We ran HSE06 hybrid DFT on the (100) facet of BLa3N2O3 (space group Pnma, no. 62) (O termination above O and O, from the bulk band edges) and found that its ionization energy is 4.99 eV.
We ran r2SCAN meta-GGA on the (101) facet of ordered Ge0.75Si0.25 (space group P-4m2, no. 115) (GeSi termination above 2 Ge, from the bulk band edges) and found that its ionization energy is 4.98 eV.
We ran HSE06 hybrid DFT on the (010) facet of BKLi2O3 (space group Pnma, no. 62) (Li termination above O, from the bulk band edges) and found that its ionization energy is 5.91 eV.
When the (110) surface of MnFeSi2O6 (space group C2/c) (ending in O over Mn, from the bulk band edges) is calculated with r2SCAN+U, the ionization energy is 6.19 eV.